Simulation summary

[drift-diffusion with the PBEsol/HSE06 barrier] high-k/metal gate stack of TiN over 2.76 nm HfO2 over 0.4 nm SiO2 with 2 N incorporated in the oxygen plane and 4 Ir in the contact plane: gate-source threshold voltage = 0.507 V, areal carrier density in the channel = 2.99 10¹²/cm²